{"formula": "ordered Mg₀.₈Cd₀.₂Te", "sg": "P3m1", "xc": "r2SCAN+rVV10", "V/N [Å^3/atom]": 34}